Calculated properties

According to PBEsol on r2SCAN+rVV10 geometries, a zero-bias MIM junction of FE Hf0.5Zr0.5O2(111) (Pca2_1) with Ru(0001) on both sides (6 cation planes thick, ordered alloy, hcp Ru strained to fit the film, abrupt single-domain model, polarization counted from cubic fluorite, with 1/2 O removed for each outermost cation at its top interface) (remark: not checked against measurements) has a shift in the average of the top and bottom electron barriers on switching the polarization from down to up of -0.12 eV and a [E(P↑) − E(P↓)]/A of -0.14 J m⁻².